Computed values

TiWAs2 (space group Imm2) ((010) biaxial strain, ε = +1%) was studied in DFT-PBEsol, where its minimum optical phonon frequency ω_min at the Γ point (imaginary modes negative) equals 137.4 cm⁻¹. Ga2TeSe (space group P-3m1) (-3.6% uniaxial strain along [0001], other dimensions held) was studied in MACE-MPA-0+D3(BJ) (machine-learned potential) (remark: without LO-TO splitting), where its highest Γ-point phonon frequency equals 279 cm⁻¹. TaW (space group Pm-3m) was studied in EAM (force field), where its ΔE (vs. Amm2 phase) equals 17.68 meV per atom. In2Cu (space group Fm-3m) (at 20 GPa, started as Fm-3m) was studied in MACE-MPA-0 (machine-learned potential), where its volume equals 18.0 Å³/atom.